First-principles data

| compound | space group | theory | result |
|---|---|---|---|
| Ba3 Cd4 Mn2 Sb6 | I4/mmm | r2SCAN+rVV10, averaged at 300 K | mean hole mass 0.58 mₑ |
| scandium oxyiodide (ScOI) | P4/nmm | r2SCAN, averaged at 300 K | mean hole mass 0.59 mₑ |
| ordered Hg0.5Cd0.5I2 | C2/m | a calculation of effective masses (r2SCAN on HSE06+D3's structure, without spin-orbit coupling) | mean hole mass 1.14 mₑ; density-of-states mass of the electrons 0.79 mₑ; electron mass in the lightest direction 0.35 mₑ; electron mass in the heaviest direction 0.78 mₑ; electrons' distance to the next band at their edge 1.42 eV; density-of-states mass of the holes 2.54 mₑ |
| indium(I) iodide (InI) | Cmcm | r2SCAN, without spin-orbit coupling, averaged at 300 K | mean hole mass 0.29 mₑ |